Calculated properties

* alpha-cristobalite SiO2(101) with mixed OSiMe3/OH termination (2.4 and 2.4 groups/nm², respectively), band of the rock of CH3 bonded to Si (mixed with the antisymmetric Si-C stretch of CH3 bonded to Si; motion of the slab's own bonds; the 3rd highest in wavenumber of 3 such; 9 modes per cell), in-plane cell area of 1.6 nm²: GGA-PBEsol (remark: not checked against measurements; one of several forms of this termination; less sure, as it couples to atoms that were held) infrared intensity (per cell, field normal to the surface) 2.1 km/mol
* otherwise H-covered Si(110), band of the Si-Si stretch of SiH2 bonded to two Si (mixed with the Si-Si stretch of SiH3 bonded to Si; one mode per cell) at the reacting site before the step Si2H5* → SiH* + SiH4(g) (at two bonded surface atoms (Si-Si2H5 and Si-H)), 1.3 nm² cell: rev-vdW-DF2 (remark: not checked against measurements; less sure, as it couples to atoms that were held) infrared intensity (per cell, field normal to the surface) 0.0 km/mol
* pristine Ru(0001) slab, band of the bend of SiH bonded to three Ru (mixed with the wag of H bonded to Ru and Si; antisymmetric stretch of H bonded to Ru and Si; the 3rd highest in wavenumber of 3 such; one mode per cell) at the reacting site before the step Cl* + SiH3* → SiH3Cl (earlier: SiH3Cl dissociates at its bond to Cl), in-plane cell area of 1.0 nm²: rev-vdW-DF2 (remark: not checked against measurements) infrared intensity (per cell, field normal to the surface) 0.4 km/mol
* (0001) surface of β-Si3N4 bearing 6.0 OH and 6.0 NH per square nanometer, band of the N-H stretch of weakly hydrogen-bonded NH bonded to two Si (one mode per cell) at the reacting site after the step O-H* + HfCl4 → O-HfCl3* + HCl, in-plane cell area of 1.5 nm²: GGA-PBEsol (remark: not checked against measurements; the product may have lower forms) infrared intensity (per cell, field normal to the surface) 20 km/mol